Calculations on a Pt(111) contact to TiS2(0001) with r²SCAN+rVV10 with HSE06 band edges (remark: this method failed a lab check: a barrier's change between two metals on one substrate) yield an electron barrier of 0.28 eV and a hole barrier of 0.34 eV. Calculations on a HfRu(111) contact to BaAgP(0001) with r²SCAN+rVV10 with HSE06 band edges (remark: this method failed a lab check: a barrier's change between two metals on one substrate) yield an electron barrier of 0.53 eV and a hole barrier of 0.21 eV. With r²SCAN+rVV10, we obtain for the SrMg(100)/Cu2CdGeSe4(001) interface (remark: this method failed a lab check: work of separation) a work of separation of 2.67 J/m². With r²SCAN+rVV10, we obtain for the FeNi3(100)/TlCl(100) interface a shortest distance across of 2.78 Å and an interface dipole of 1.28 eV. Calculations on a crystalline TaN gate electrode on ZrO2, with 7 interfacial O atoms per nm² with DFT (r2SCAN) (remark: a learned potential made the glass; this method failed its lab check) yield an effective work function of 5.022 eV. Calculations on Al0.75Ga0.25N/In0.0625Al0.1875Ga0.75N grown on GaN(0001) with HSE06 with spin–orbit coupling yield an electron barrier from the first layer into the second of -0.878 eV, a calculated first layer's gap of 4.544 eV and a calculated second layer's gap of 3.314 eV. With r²SCAN+rVV10, we obtain for the cubic ZnS(110)/KNO3(11-20) interface a work of separation of 0.34 J/m², a shortest distance across of 2.15 Å and an interface dipole of 1.29 eV. With HSE06 with spin–orbit coupling, we obtain for InP/CdS0.625Se0.375 grown on InP(110) a hole barrier from the first layer into the second of 0.598 eV, a calculated first layer's gap of 1.384 eV and a calculated second layer's gap of 1.755 eV. With r²SCAN+rVV10, we obtain for the Mg(0001)/monoclinic tungsten trioxide-structured WO3(010) interface a spacing of 0.36 Å. With r²SCAN+rVV10, we obtain for the rhombohedral Ga2O3(01-12)/NiSi(001) interface (remark: an idealized interface; this method failed its lab check) an inverse interface capacitance with frozen ions of -0.2 m²/F and an added equivalent oxide thickness with frozen ions of -0.1 Å. With r²SCAN with HSE06 band edges, we obtain for Hf3Si2 on Si(001), with segregated Te (remark: this method failed its lab check) an electron barrier of 0.25 eV and a hole barrier of 0.87 eV. With r²SCAN+rVV10, we obtain for the Ag(001)/Re-terminated rhenium diboride-structured ReB2(0001) interface a work of separation of 2.85 J/m², a work of adhesion (at most twice the metal's surface energy) of 2.59 J/m², a contact angle of 0 degrees and a spacing of 2.40 Å. With DFT (r2SCAN), we obtain for LaPd5 deposited on GaSb(001) an interface energy of -0.80 J/m². With r²SCAN+rVV10 with HSE06 band edges, we obtain for AlSb(110) on an Ag3AsS3(11-20) substrate a valence offset (film less substrate) of 0.73 eV and a conduction offset (film less substrate) of 0.51 eV. With r²SCAN+rVV10, we obtain for the AlP(110)/GdAlO3(001) interface a work of separation of 2.12 J/m², a shortest distance across of 1.80 Å and an interface dipole of 1.57 eV. Calculations on hexagonal BN(0001) on a Sr3GaN3(0001) substrate with r²SCAN+rVV10 with HSE06 band edges yield a valence offset (film less substrate) of -2.99 eV and a conduction offset (film less substrate) of 1.11 eV. Calculations on crystalline Ta3Pt on amorphous Al2O3 with 4.5 O/nm² between them with DFT (r2SCAN) (remark: a learned potential made the glass; this method failed its lab check) yield an effective work function of 4.246 eV. With r²SCAN+rVV10 with dielectric-dependent hybrid r²SCAN band edges, we obtain for AlGaAs2(112) [zincblende (110)] on a MgGeAs2(110) substrate (remark: not checked against measurements) a valence offset (film less substrate) of 0.07 eV and a conduction offset (film less substrate) of 0.24 eV. With HSE06 with spin–orbit coupling, we obtain for Si0.6875Ge0.28125Sn0.03125/Ge on Ge(001) an electron barrier from the first layer into the second of 0.467 eV, a hole barrier from the first layer into the second of -0.372 eV, a calculated first layer's gap of 0.620 eV and a calculated second layer's gap of 0.716 eV. With r²SCAN+rVV10, we obtain for the TiPtGe(110)/La2O2Te(103) interface a work of separation of 1.47 J/m², a shortest distance across of 1.93 Å and an interface dipole of 1.68 eV. Calculations on the MgF2(100)/Nb(100) interface with r²SCAN+rVV10 (remark: this method missed its lab check) yield a static permittivity of the film along the normal of 5.35. With r²SCAN+rVV10, we obtain for the RuAl(110)/TiSi-terminated Mn5Si3-structured Ti5Si3(10−11) interface a spacing of 1.68 Å. Calculations on Fm-3m HfN(100) on R-3m RbTbS2(10-11) with r²SCAN+rVV10 (remark: this method failed a lab check: work of separation) yield a work of separation of 0.57 J/m². With r²SCAN with HSE06 band edges, we obtain for Yb deposited on InAlP2(110) (remark: this method failed a lab check: a barrier's change between two contacts on one III–V crystal; this method failed a lab check: a barrier's change between two nitrides or other such compounds on Si or Ge) an electron barrier of 0.88 eV and a hole barrier of 1.36 eV.